First-principles data

HSE06 predicts that C16H18N2O3S in P-1 has a calculated minimum direct energy gap of 3.50 eV and a calculated energy gap including spin-orbit interaction of 3.47 eV.

HSE06 gives BaRuF₆ in P1̄ a calculated minimum direct energy gap of 2.48 eV.

r2SCAN+rVV10 gives Fr6Zn2O5 in Cm a calculated minimum direct energy gap of 1.78 eV, a calculated energy gap including spin-orbit interaction of 1.59 eV and a calculated minimum vertical band gap in the presence of SOC of 1.77 eV.

HSE06 predicts that YAuS₂ in P6₃/mmc has a calculated minimum direct energy gap of 3.00 eV, a calculated energy gap including spin-orbit interaction of 2.42 eV and a calculated minimum vertical band gap in the presence of SOC of 2.86 eV.

HSE06 gives Cu₂FeO₄ in Imma a calculated minimum direct energy gap of 1.66 eV.

HSE06 gives RbK₂GdF₆ in C2/m a calculated minimum direct energy gap of 7.85 eV.

r2SCAN predicts that Na3Tl2InO6 in C2/m has a calculated minimum direct energy gap of 1.48 eV and a calculated energy gap including spin-orbit interaction of 1.37 eV.

HSE06 gives CrPHS in R3m a calculated minimum direct energy gap of 1.20 eV and a calculated energy gap including spin-orbit interaction of 1.19 eV.

HSE06 predicts that C20H13I in R-3 has a calculated minimum direct energy gap of 3.96 eV, a calculated energy gap including spin-orbit interaction of 3.97 eV and a calculated minimum vertical band gap in the presence of SOC of 3.97 eV.

HSE06 gives Na₃Ag₃As₂ in R3̄m a calculated minimum direct energy gap of 0.99 eV and a calculated energy gap including spin-orbit interaction of 0.65 eV.

r2SCAN gives LiMg₄V₃O₁₂ in I4̄2d a calculated minimum direct energy gap of 3.70 eV.

HSE06 predicts that C12H20CuN12Na2O18 in P-1 has a calculated minimum direct energy gap of 4.85 eV.

HSE06 gives Sr₃In(BO₃)₃ in R3̄ a calculated minimum direct energy gap of 5.77 eV and a calculated energy gap including spin-orbit interaction of 5.63 eV.

HSE06 gives Rb₃La₃PuO₈ in R3̄m a calculated minimum direct energy gap of 3.35 eV.

HSE06 gives K(NH₃)₂I in C2/c a calculated minimum direct energy gap of 4.81 eV, a calculated energy gap including spin-orbit interaction of 4.57 eV and a calculated minimum vertical band gap in the presence of SOC of 4.57 eV.

HSE06 gives LaMgFeSnO₆ in Pc a calculated minimum direct energy gap of 3.78 eV and a calculated energy gap including spin-orbit interaction of 3.75 eV.

HSE06 predicts that Ba₄ScRu₃O₁₂ in R3̄m has a calculated minimum direct energy gap of 1.53 eV.

HSE06 gives Cs₄Pa₃Si₄O₁₇ in C2/m a calculated minimum direct energy gap of 0.21 eV.

HSE06 predicts that CuScHfSe₄ in Imma has a calculated minimum direct energy gap of 0.58 eV, a calculated energy gap including spin-orbit interaction of 0.47 eV and a calculated minimum vertical band gap in the presence of SOC of 0.47 eV.

HSE06 predicts that AgAsOS in P2₁ has a calculated minimum direct energy gap of 2.84 eV and a calculated energy gap including spin-orbit interaction of 2.79 eV.

HSE06 gives CaHfTi₂O₇ in P1̄ a calculated minimum direct energy gap of 4.66 eV, a calculated energy gap including spin-orbit interaction of 4.62 eV and a calculated minimum vertical band gap in the presence of SOC of 4.66 eV.

r2SCAN+rVV10 gives La2ICl5 in Pm a calculated minimum direct energy gap of 3.65 eV and a calculated energy gap including spin-orbit interaction of 3.41 eV.

HSE06 gives CaPdTe in P6₃/mmc a calculated minimum direct energy gap of 0.23 eV, a calculated energy gap including spin-orbit interaction of 0.11 eV and a calculated minimum vertical band gap in the presence of SOC of 0.11 eV.

HSE06 gives Ba₂Ag₅BiS₆ in C2/m a calculated minimum direct energy gap of 2.23 eV, a calculated energy gap including spin-orbit interaction of 1.49 eV and a calculated minimum vertical band gap in the presence of SOC of 1.64 eV.

HSE06 gives NpO2(CO3) in Imm2 a calculated minimum direct energy gap of 3.54 eV.

HSE06 gives CsHS₃ in P2₁ a calculated minimum direct energy gap of 3.09 eV and a calculated energy gap including spin-orbit interaction of 2.80 eV.

HSE06 predicts that C₇H₈O₂S in P2₁/c has a calculated minimum direct energy gap of 5.20 eV and a calculated energy gap including spin-orbit interaction of 5.20 eV.

HSE06 predicts that C8H13Cl2N5O4Zn in P-1 has a calculated minimum direct energy gap of 4.34 eV and a calculated energy gap including spin-orbit interaction of 4.33 eV.

HSE06 gives MnPO4 in C2/c a calculated minimum direct energy gap of 2.74 eV.

HSE06 predicts that Na₅BiTe₄ in Immm has a calculated minimum direct energy gap of 1.84 eV, a calculated energy gap including spin-orbit interaction of 1.04 eV and a calculated minimum vertical band gap in the presence of SOC of 1.38 eV.

r2SCAN+U predicts that Ba₃NiTa₂O₉ in P3̄m1 has a calculated minimum direct energy gap of 4.18 eV and a calculated energy gap including spin-orbit interaction of 3.85 eV.

HSE06 gives Rb₂Pd₃PtO₆ in R3̄m a calculated minimum direct energy gap of 2.96 eV, a calculated energy gap including spin-orbit interaction of 2.63 eV and a calculated minimum vertical band gap in the presence of SOC of 2.96 eV.